First-principles data

bare Ni(111) surface, ordered monolayer of the phosphonic acid C6H7O3P (R-PO(OH)2 → RPO3* + H2, R = phenyl), 4.81 molecules per nm², 2 per cell by optB88-vdW on rev-vdW-DF2 geometries (remark: not checked against measurements) => ΔE_rxn per molecule (vs uncoated surface + gas, negative if favourable) -1.39 eV
bare (10-10) surface of GaN, ordered monolayer of the thiol C6H6S (R-SH → RS* + H*, R = phenyl, H* on a surface anion), 3.04 molecules per nm², 1 per cell by r2SCAN+rVV10 on rev-vdW-DF2 geometries (remark: not checked against measurements) => ΔE_rxn per molecule (vs uncoated surface + gas, negative if favourable) -3.26 eV
bare (110) surface of NiAl, ordered monolayer of the amine C18H39N (R-NH2 → RNH2*, R = octadecyl), 3.46 molecules per nm², 2 per cell by BEEF-vdW on rev-vdW-DF2 geometries (remark: not checked against measurements) => ΔE_rxn per molecule (vs uncoated surface + gas, negative if favourable) -1.69 eV, work function Φ of the uncoated substrate 4.91 eV
clean θ-TaN(0001) (Ta-terminated), ordered monolayer of the carboxylic acid C13H26O2 (R-COOH → RCOO* + ½ H2, R = dodecyl), 4.48 molecules per nm², 1 per cell by optB88-vdW on rev-vdW-DF2 geometries (remark: not checked against measurements; the uncoated surface has a lower, rebuilt form; a carboxylate has bent over, and binds through its carbon too) => ΔE_rxn per molecule (vs uncoated surface + gas, negative if favourable) -4.51 eV
bare (10-10) surface of AlN, ordered monolayer of the thiol C10H5F17S (R-SH → RS* + H*, R = 1H,1H,2H,2H-perfluorodecyl, H* on a surface anion), 3.24 molecules per nm², 1 per cell by rev-vdW-DF2 (remark: not checked against measurements) => ΔE_rxn per molecule (vs uncoated surface + gas, negative if favourable) -3.76 eV, area-normalized reaction energy with respect to the uncoated substrate and the vapor (negative values favorable) -12.2 eV/nm²
bare Au(111), ordered monolayer of the carboxylic acid C11H5F17O2 (R-COOH → RCOO* + ½ H2, R = 1H,1H,2H,2H-perfluorodecyl), 2.75 molecules per nm², 1 per cell by BEEF-vdW on rev-vdW-DF2 geometries (remark: not checked against measurements; without the herringbone reconstruction) => ΔE_rxn per molecule (vs uncoated surface + gas, negative if favourable) -0.21 eV, work function Φ of the uncoated substrate 5.37 eV
bare Al(111) surface, ordered monolayer of the amine C6H7N (R-NH2 → RNH2*, R = phenyl), 4.15 molecules per nm², 2 per cell by optB88-vdW on rev-vdW-DF2 geometries (remark: not checked against measurements; a thicker slab binds a little more weakly; not every molecule is bonded to the surface) => ΔE_rxn per molecule (vs uncoated surface + gas, negative if favourable) -1.05 eV
adsorbate-free rutile-type TiO2(110), ordered monolayer of the carboxylic acid C19H38O2 (R-COOH → RCOO* + H*, R = octadecyl, H* on a surface anion), 2.61 molecules per nm², 1 per cell by optB88-vdW on rev-vdW-DF2 geometries (remark: not checked against measurements; sensitive to the slab's thickness) => ΔE_rxn per molecule (vs uncoated surface + gas, negative if favourable) -3.79 eV
bare Pt(111), ordered monolayer of the carboxylic acid C13H10O2 (R-COOH → RCOO* + ½ H2, R = biphenyl-4-yl), 5 molecules per nm², 2 per cell by BEEF-vdW on rev-vdW-DF2 geometries (remark: not checked against measurements) => ΔE_rxn per molecule (vs uncoated surface + gas, negative if favourable) -0.22 eV, work function Φ of the uncoated substrate 5.92 eV
bare Re(0001) surface, ordered monolayer of the amine C10H6F17N (R-NH2 → RNH2*, R = 1H,1H,2H,2H-perfluorodecyl), 2.54 molecules per nm², 1 per cell by optB88-vdW on rev-vdW-DF2 geometries (remark: not checked against measurements) => ΔE_rxn per molecule (vs uncoated surface + gas, negative if favourable) -2.29 eV
bare (100) surface of ZrN, ordered monolayer of the amine C6H7N (R-NH2 → RNH2*, R = phenyl), 3.82 molecules per nm², 2 per cell by r2SCAN+rVV10 on rev-vdW-DF2 geometries (remark: not checked against measurements) => ΔE_rxn per molecule (vs uncoated surface + gas, negative if favourable) -1.37 eV, work function Φ of the uncoated substrate 2.29 eV
bare Ga2O3(010) in its β phase, ordered monolayer of the thiol C12H26S (R-SH → RS* + H*, R = dodecyl, H* on a surface anion), 2.91 molecules per nm², 2 per cell by BEEF-vdW on rev-vdW-DF2 geometries (remark: not checked against measurements; the uncoated surface has a lower, rebuilt form) => ΔE_rxn per molecule (vs uncoated surface + gas, negative if favourable) -2.73 eV